Calculated properties

Formula	System	Functional	Remark	Nuclear quadrupole coupling constant C_Q of ¹⁷O [MHz]
non-crystalline InGaZnO₄ formed by cooling at 270 kelvin per picosecond	O atom (bonded to 2 In and 1 Ga; 3.13 Å from the defect) at an O vacancy (charge 0; the missing O was bonded to 2 In and 1 Ga; nearest metals Ga at 1.7 Å, In at 2.0 Å, In at 2.5 Å, Zn at 2.9 Å and In at 3.0 Å)	LAK on r²SCAN geometries	such values missed their lab check; a learned potential made the glass	4.19